PBEsol run on LaAu₂Si₂ (lanthanum gold silicide) (space group #139), antimony substitutional on silicon, under -1% of biaxial strain in the (001) plane, 1 in 10 finished: substitution energy E_sub = 0.65 eV
LDA run on Ga₃AsSb₂ (space group #156), sulfur substitutional on antimony (site 1 of 2), under +3% of biaxial strain in the (0001) plane ({111} on the underlying cubic axes), 1 in 8 finished: substitution energy E_sub = -0.21 eV